First-principles data

Within LAK on r2SCAN geometries, a Ga atom (neighbours O at 1.80, 1.83 and 1.84 Å; nearest metal Ga at 3.06 Å; 1.93 Å from the defect) with the most spin in its sphere at an O vacancy (charge +1; the missing O was bonded to 2 Ga and 1 Zn; nearest metals Ga at 1.8 Å, Ga at 1.9 Å, Zn at 2.1 Å, Ga at 3.2 Å and In at 3.5 Å) in amorphous In-Ga-Zn oxide (In:Ga:Zn = 10:1:1) (remark: not checked against measurements; a learned potential made the glass; it may ionize in a larger cell; the isotropic part lacks core polarization; this form is never the stable one in HSE06) is found to have an isotropic ⁶⁹Ga hyperfine coupling of 710 MHz, a principal ⁶⁹Ga hyperfine value (smallest in size) of 664 MHz, a principal ⁶⁹Ga hyperfine value (middle in size) of 667 MHz and a principal ⁶⁹Ga hyperfine value (largest in size) of 801 MHz.
Within one-shot HSE06 on r2SCAN+rVV10 orbitals and geometries, a vacuum-separated Hf0.5Zr0.5O2 (-101) slab containing 8 cation layers and constructed from the monoclinic structure (space group P21/c) (Hf and Zr in alternate planes, with 1 HF taken up on each face per 35 Å² cell) (remark: this method missed its lab check; sensitive to the arrangement of H; the k-mesh can miss a band edge) is found to have an ionisation energy (from the bulk band edge, mean of both faces) of 8.35 eV.
Within HSE06 on r2SCAN geometries, an O atom (bonded to 3 Ga; 2.73 Å from the defect) at interstitial H (charge -1; as a hydroxyl; nearest metals In at 2.6 Å, Ga at 2.6 Å, In at 2.6 Å, Ga at 2.9 Å and Ga at 3.3 Å) in amorphous In-Ga-Zn-O (In:Ga:Zn = 1:2:1) (remark: such values missed their lab check; a learned potential made the glass; metals trap two of the electrons, and in HSE06 such forms are almost never as stable as charge +1; includes a lasting rearrangement of the glass) is found to have a quadrupole coupling C_Q of ¹⁷O of 6.08 MHz.
(1,3-cyclohexadiene)(p-cymene)ruthenium adsorbed on a full inhibitor layer of (dimethylamino)trimethylsilane (bound by SiMe3(NMe2) + H* → SiC3H9* + C2H7N; 2.8 per nm²), less one molecule per cell, on a-SiO2 slab with 4.1 surface OH per nm² (1.45 nm² cell) was studied in transition-state theory on HSE06-D3(BJ)//r2SCAN+rVV10 (remark: not checked against measurements; one patch of a glass that a learned potential made; the slab has a lower form; with estimated vibrations), where its Arrhenius activation energy of molecular desorption (250 °C) equals 0.85 eV, its log10 of the rate constant of molecular desorption in s⁻¹ (150 °C) equals 8.8, its log10 of the rate constant of molecular desorption in s⁻¹ (250 °C) equals 10.8 and its log10 of the rate constant of molecular desorption in s⁻¹ (350 °C) equals 12.1.
Within r2SCAN+rVV10, the etch step (*Si)2SiF2 + HF(g) + H2O(g) → (*Si)SiF3 + *SiH + H2O(g) (HF breaking the Si-Si back bond, with H2O as the proton's relay; once the site has reacted with 1 HF) on dimerized Si0.5Ge0.5(100)-(2×1) with all dimer atoms singly capped by hydrogen (at the Si that starts bonded to F at 1.60, F at 1.61, Si at 2.34 and Si at 2.35 Å, whose 2.35 Å bond breaks, 1.22 nm² cell) (remark: its k-points omit Γ, so the gap may be too wide; one random arrangement of the alloy) is found to have a highest occupied level of the slab (before the step, relative to vacuum) of -5.23 eV, a lowest unoccupied level of the slab (before the step, relative to vacuum) of -3.52 eV and a highest occupied level of the slab (after the step, with any gaseous product gone, relative to vacuum) of -5.35 eV.
Within HSE06 (partly with r2SCAN force constants) + T-matrix and Boltzmann transport, Sb on Ga's site in wurtzite GaN (space group P63mc) (neutral, averaged over directions) (remark: the same calculation in r2SCAN missed its lab check) is found to have a threshold defect concentration (lowering the lattice thermal conductivity at 300 K by 10%) of 3e+18 cm⁻³ and a threshold defect concentration (lowering the lattice thermal conductivity at 300 K by 50%) of 5.1e+19 cm⁻³.
Within PW6B95-D3(BJ)//ωB97X-D3(BJ), the gas-phase proton-transfer reaction CrO2Cl2 + HCOOH → CrO2(HCOO)Cl + HCl (remark: the same calculation in ωB97M-V missed its lab check on activation energies) is found to have an activation enthalpy at 298 K (from separated reactants, singlet path) of 61.6 kJ/mol.
The reaction Si-Si + H2 → Si-H + H-Si of one molecule with one Si-Si bond in a-Si:H supercell of composition H12Si108 (hydrogen atomic fraction 10%) (at one 2.43 Å bond picked for a low product, with the attacked Si bonded to 4 Si, and the leaving Si to 4 Si at angles of 62°, 91° and 119° to the bond, at the transition state) was studied in r2SCAN+rVV10 (remark: a learned potential made the glass; the highest of 2 saddles; a higher saddle may lie on the way), where its imaginary wavenumber with the rest of the glass held still equals 269 cm-1, its distance from the attacked Si to the leaving Si equals 3.60 Å, its distance from the attacked Si to the molecule's attacking H equals 1.84 Å, its distance from the molecule's attacking H to the transferred H equals 0.83 Å and its distance from the leaving Si to the transferred H equals 2.62 Å.
the gas-phase reaction SiMe3(O2CH) → SiMe3 + O2CH was studied in PBE0-D3(BJ), where its shortest Si-O distance to the leaving ligand in the reactant equals 1.715 Å, its longest Si-O distance to the leaving ligand in the reactant equals 2.983 Å, its total Wiberg-Mayer bond order to the leaving ligand equals 0.68, its relaxed force constant of the bond that breaks equals 318 N/m, its Bader charge on the leaving ligand in the reactant equals -0.86 e and its electronic dissociation energy to unrelaxed fragments equals 523 kJ/mol.
A freestanding 0.84 nm thick membrane with (10-10) surface orientation, made of MoP (space group P-6m2) (6 atomic layers, unlike faces with the top one P-terminated) was studied in PBEsol on rescaled r2SCAN geometries, where its density of states at the Fermi level equals 0.828 states/(eV atom).
the gas-phase reaction Rh(cod)Cp → Rh(cod) + Cp (cod: 1,5-cyclooctadiene) was studied in a collision-limit estimate on CCSD(T)//PBE0-D3(BJ) with Lindemann falloff (remark: not checked against measurements), where its log10 of an upper bound on the rate constant in s⁻¹ (300 °C, in 100 Pa of N2) equals -17.4.
LuAuSi (space group P-6m2) (r2SCAN structure) was studied in LAK + Boltzmann transport with a constant relaxation time (remark: the same calculation in r2SCAN missed its lab check on Hall coefficients for a constant mean free path; the mean Hall coefficient's sign depends on the scattering that is assumed), where its ordinary weak-field Hall coefficient at 295 K (negative if electron-like) (field along a) equals 33.4 ×10⁻¹⁰ m³/C, its ordinary weak-field Hall coefficient at 295 K (negative if electron-like) (field along c) equals 94.5 ×10⁻¹⁰ m³/C and its ordinary weak-field Hall coefficient at 295 K (negative if electron-like) (averaged over directions) equals 53.8 ×10⁻¹⁰ m³/C.